Simulation summary

* bare (010) surface of NiSi (space group Pnma, b < a and b < c), Nb atom (in Cl3Nb; bonded to 3 Cl, and to 4 Si and 4 Ni of the surface) of reacted NbCl5 (split into Cl3Nb (on Ni and Si), Cl (on Si) and Cl (on Ni and Si)), coverage 0.89 per nm²: r2SCAN on r2SCAN+rVV10 geometries (remark: the thin slab distorts; the surface is metastable, as it has a lower form; other products may be lower) Bader charge of Nb (ground state) 1.34 e, Bader charge of Nb (with the core hole, counting its charge) 0.80 e, adsorbate's gain of Bader electrons with the core hole (which overstates the charge transfer) 1.48
* interstitial Nb atom in amorphous hydrogenated silicon nitride, a-SiN:H, containing 20 at.% H, charge 0, mean over cells' lowest sites: r²SCAN (remark: the glass is a bond-switching model) Bader charge of Nb 1.84 e, net spin moment 1 μB
* tetragonal TiAl3 (titanium trialuminide) [I4/mmm], vacancy-assisted niobium migration, starting from Nb on Al's site and a vacancy of Al, whose lowest pair has Nb moved to Ti's site: r²SCAN Bader charge of Nb (at the transition state) -0.43 e, magnetic moment of Nb (at the transition state) 0.03 μB, relaxation volume (at the transition state) -0.1 Å³, shortest Nb-Al distance (at the transition state) 2.68 Å, shortest Nb-Ti distance (at the transition state) 2.86 Å
* Nb substituting for Ta in amorphous Ta40W35Si25, mean over sites: r²SCAN (remark: a learned potential made the glass) Bader charge of Nb 0.78 e, Bader volume of Nb 14.3 Å³, magnetic moment of Nb 0 μB, distance from Nb to its nearest atom 2.53 Å
* tetragonal CuAl2 (copper dialuminide) [I4/mcm], vacancy-assisted niobium migration, on Al's site, paired with a vacancy of Al: r²SCAN Bader charge of Nb (in the lowest state) 0.59 e, magnetic moment of Nb (in the lowest state) 0 μB, relaxation volume (in the lowest state) -11.0 Å³, shortest Nb-Al distance (in the lowest state) 2.81 Å, shortest Nb-Cu distance (in the lowest state) 3.18 Å
* hexagonal Ti2AlN [P63/mmc], niobium atom occupying an aluminum lattice site: r²SCAN Bader charge of Nb -0.83 e, magnetic moment of Nb 0 μB, relaxation volume 2.8 Å³, shortest Nb-Ti distance 2.83 Å, shortest Nb-Al distance 2.96 Å
* TiN [Fm-3m], cleavage through a sheet of Nb on Ti sites in the (100) plane, 2.79 Nb per nm² or 1 per 4 primitive cells of the plane, neutral cell, cut between atomic planes 2.12 Å apart, with Ti and N outermost on both sides, with Nb on the relaxed surface after cleaving: r²SCAN Bader charge of Nb 1.91 e, shortest Nb-N distance 2.034 Å, height of Nb above the outermost host atom -0.22 Å
* W2N [I41/amd], Nb migration by the interstitial mechanism: r²SCAN Bader charge of Nb (at the transition state) 0.85 e, magnetic moment of Nb (at the transition state) 0 μB, relaxation volume (at the transition state) 27.6 Å³, shortest Nb-N distance (at the transition state) 2.15 Å, shortest Nb-W distance (at the transition state) 2.26 Å